DFT results

MgMo$_2$Si$_2$ (space group P4/mbm), Mo-site Ta ($\mathrm{Ta_{Mo}}$), sublattice concentration 1/12 by HISS => DOS within ~0.4 eV of E$_F$ 0.125 states/eV per atom
CoFe$_6$NiPt$_2$ (space group P4mm) by HSEsol => DOS within ~0.4 eV of E$_F$ 0.365 states/eV per atom, near-E$_F$ spin polarization -43.34 %, maximum local spin moment 3.466 Bohr magnetons
Pd$_7$Pt$_2$ (space group P$\bar{3}$1m) by r²SCAN+SOC => DOS within ~0.4 eV of E$_F$ 1.580 states/eV per atom
CrHf$_2$Mo$_3$ (space group R$\bar{3}$m), Cr-site Fe ($\mathrm{Fe_{Cr}}$), sublattice concentration 1/4 by DFT (PBEsol) => DOS within ~0.4 eV of E$_F$ 0.685 states/eV per atom, near-E$_F$ spin polarization 3.13 %, net spin magnetization integrated over the cell 0.502 Bohr magnetons, maximum local spin moment 0.658 Bohr magnetons